First-principles data

At the r2SCAN + a wind-force scattering model level, the jump of one solute Al atom into a neighboring Nb vacancy in Nb (Im-3m) (2.86 Å jump with fractional vector 0.5, 0.5, 0.5) (remark: this method missed its lab check; its sign is often wrong in transition metals) shows an electron-wind coefficient K = Z*_wind ρ for current along the jump (negative for a push along the electron flow) of 62 μΩ-cm. According to RPBE + a wind-force scattering model, the jump of one matrix aluminum atom into an adjacent vacant aluminum site in Ni₂Al₃ (P3̄m1) (initial site Al 1a, final site Al 2d, hop distance 2.88 Å, jump vector [0.33, 0.67, -0.35] in crystal coordinates) (remark: the same calculation in r2SCAN missed its lab check; its sign is often wrong in transition metals) has an electron-wind coefficient K = Z*_wind ρ for current along the jump (negative for a push along the electron flow) of -86 μΩ-cm. At the RPBE + a wind-force scattering model level, the exchange of a solute Zn atom with a neighboring Au vacancy in Au (Fm3̄m) (jump distance 2.92 Å, fractional displacement (0, 0.5, 0.5)) (remark: the same calculation in r2SCAN missed its lab check) shows an electron-wind coefficient K = Z*_wind ρ for current along the jump (negative for a push along the electron flow) of -91 μΩ-cm. At the r2SCAN + a wind-force scattering model level, the jump of one host Rh atom into a neighboring Rh vacancy in RhAl (Pm-3m) (2.98 Å jump with fractional vector 1, 0, 0) (remark: this method missed its lab check; the scattering model may not suit this case; its sign is often wrong in transition metals) shows an electron-wind coefficient K = Z*_wind ρ for current along the jump (negative for a push along the electron flow) of 82 μΩ-cm.